DFT results

Cl-atom loss on electron ionization of gaseous SOCl₂ (products: SOCl⁺ + Cl + 2 e⁻) / B2GP-PLYP-D3(BJ)//ωB97X-D3(BJ) (remark: not checked against measurements) / thermodynamic threshold (T = 0 K) 11.60 eV
gas-phase dissociative ionization e⁻ + toluene → Ph⁺ + CH3 + 2 e⁻ / ωB97M-V//ωB97X-D3(BJ) / thermodynamic threshold (T = 0 K) 12.50 eV
gas-phase ion-pair formation e⁻ + Ni(acac)2 → Ni(acac)⁺ + acac⁻ + e⁻, acac: acetylacetonato / r²SCAN-D4//ωB97X-D3(BJ) (remark: not checked against measurements; a ground state's spin is unsure) / thermodynamic threshold (T = 0 K) 8.50 eV
gas-phase dissociative ionization e⁻ + Y(OMe) → Y + OCH3⁺ (rearranged) + 2 e⁻ / PBE0-D3(BJ)//ωB97X-D3(BJ) (remark: not checked against measurements; an atom's spin-orbit lowering may be too small) / thermodynamic threshold (T = 0 K) 12.30 eV
fragmentation of a free IrI molecule into the Ir⁻ anion and atomic iodine upon electron capture / PBE0-D3(BJ)//ωB97X-D3(BJ) (remark: not checked against measurements) / thermodynamic threshold (T = 0 K) 1.19 eV
the gas-phase dissociative ionization e⁻ + GaMe2(SiH3) → GaMe2 + SiH3⁺ + 2 e⁻ / B2GP-PLYP-D3(BJ)//ωB97X-D3(BJ) (remark: not checked against measurements) / thermodynamic threshold (T = 0 K) 10.96 eV
the gas-phase dissociative electron attachment e⁻ + StBu → (CH3)2CS + CH3⁻, parent molecule: tert-butanethiyl radical / PBE0-D3(BJ)//ωB97X-D3(BJ) (remark: not checked against measurements) / thermodynamic threshold (T = 0 K) 1.48 eV
gas-phase dissociative electron attachment e⁻ + AlH2(NEtMe2) → AlH(NEtMe2)⁻ (as loosely held pieces) + H / CCSD(T)//ωB97X-D3(BJ) (remark: not checked against measurements) / thermodynamic threshold (T = 0 K) 2.85 eV
gas-phase ion-pair formation e⁻ + AsH2(iPr) → AsH(iPr)⁺ (rearranged) + H⁻ + e⁻ / B2GP-PLYP-D3(BJ)//ωB97X-D3(BJ) (remark: not checked against measurements) / thermodynamic threshold (T = 0 K) 10.28 eV
the gas-phase dissociative electron attachment e⁻ + (SiH3)2O → SiH3⁻ + SiH3O / CCSD(T)//ωB97X-D3(BJ) (remark: not checked against measurements) / thermodynamic threshold (T = 0 K) 4.16 eV
gas-phase dissociative ionization e⁻ + GaCl3(py) → GaCl2(py) + Cl⁺ + 2 e⁻, py: pyridine / r²SCAN-D4//ωB97X-D3(BJ) (remark: not checked against measurements) / thermodynamic threshold (T = 0 K) 17.44 eV
gas-phase dissociative electron attachment e⁻ + BMe2(NCO) → BMe(NCO) + CH3⁻ / PBE0-D3(BJ)//ωB97X-D3(BJ) (remark: not checked against measurements) / thermodynamic threshold (T = 0 K) 4.32 eV
reaction YCl₃(C₂H₄)(g) + e⁻ → YCl₂(C₂H₄)⁺(g) + Cl⁻(g) + e⁻ / PBE0-D3(BJ)//ωB97X-D3(BJ) (remark: not checked against measurements) / thermodynamic threshold (T = 0 K) 7.79 eV
electron-induced loss of a singly charged fluorine cation from gas-phase BF₃(OH₂) leaving neutral BF₂(OH₂) and 2 free electrons / ωB97M-V//ωB97X-D3(BJ) (remark: not checked against measurements) / thermodynamic threshold (T = 0 K) 24.87 eV
electron-impact dissociative attachment of PFBr₂ gas forming PBr₂ and F⁻ / ωB97M-V//ωB97X-D3(BJ) (remark: not checked against measurements) / thermodynamic threshold (T = 0 K) 1.61 eV
gas-phase dissociative ionization e⁻ + ZrCl3(OPh) → ZrCl3⁺ + OPh + 2 e⁻ / r²SCAN-D4//ωB97X-D3(BJ) (remark: not checked against measurements) / thermodynamic threshold (T = 0 K) 11.87 eV